HSE06 run on (B3P4H16)(BF4) (P21/m) finished: computed minimum vertical gap between the valence and conduction bands = 6.80 eV
r2SCANh run on triclinic Pb4La4Ti7O24 (P1, no. 1) finished: computed minimum vertical gap between the valence and conduction bands = 3.41 eV, bandgap calculated with spin–orbit coupling (SOC) = 3.30 eV, ρ_calc = 7.29 g/cm³, energy relative to the most stable decomposition products = 34 meV per atom
HSE06 run on BaCeAs2 (R-3m) finished: computed minimum vertical gap between the valence and conduction bands = 1.19 eV
r2SCAN0 run on monoclinic Ba2Hg(BO3)2 (C2/m, no. 12) finished: computed minimum vertical gap between the valence and conduction bands = 4.69 eV, ρ_calc = 6.45 g/cm³, energy relative to the most stable decomposition products = 36 meV per atom
r2SCAN+U run on ZnNiO3 (R-3) finished: computed minimum vertical gap between the valence and conduction bands = 1.48 eV
HSE06 run on orthorhombic Rb5Li8Mg6H8F17 (Amm2, no. 38) finished: computed minimum vertical gap between the valence and conduction bands = 5.43 eV, bandgap calculated with spin–orbit coupling (SOC) = 3.79 eV
HSE06 run on Ca3Ta2Nb2O8F2 (P21/m) finished: computed minimum vertical gap between the valence and conduction bands = 2.11 eV
HSE06 run on orthorhombic CuPd3O4 (Pmna, no. 53) finished: computed minimum vertical gap between the valence and conduction bands = 1.83 eV, ρ_calc = 7.74 g/cm³, energy relative to the most stable decomposition products = -1 meV per atom
r²SCAN run on SnV2O7 (Pa-3) finished: computed minimum vertical gap between the valence and conduction bands = 3.17 eV
HSE06 run on orthorhombic Ba11InSb2As7 (Iba2, no. 45) finished: computed minimum vertical gap between the valence and conduction bands = 1.39 eV
HSE06 run on WMoO6 (Pm) finished: computed minimum vertical gap between the valence and conduction bands = 3.82 eV, bandgap calculated with spin–orbit coupling (SOC) = 2.83 eV
HSE06 run on LiNbO3 (P31c) finished: computed minimum vertical gap between the valence and conduction bands = 4.64 eV, ρ_calc = 4.66 g/cm³ [measured: LiNbO3 (R3c): smallest direct gap 3.9 eV (single crystal, 298 K, direct transition); LiNbO3 (trigonal, R3c): density 4.64 g/cm³ (X-ray density)]
HSE06+D3 run on Be3I4Br2 (Pna21) finished: computed minimum vertical gap between the valence and conduction bands = 4.88 eV, ρ_calc = 4.52 g/cm³, energy relative to the most stable decomposition products = 23 meV per atom
HSE06 run on tetragonal ZnAl2SnSb4 (I-42m, no. 121) finished: computed minimum vertical gap between the valence and conduction bands = 1.16 eV
r2SCAN+U run on rhombohedral Ag2CoIO6 (R3, no. 146) finished: computed minimum vertical gap between the valence and conduction bands = 1.20 eV, bandgap calculated with spin–orbit coupling (SOC) = 1.09 eV
HSE06 run on trigonal YCuTe2 (P3m1, no. 156) finished: computed minimum vertical gap between the valence and conduction bands = 2.20 eV, ρ_calc = 5.94 g/cm³, energy relative to the most stable decomposition products = 19 meV per atom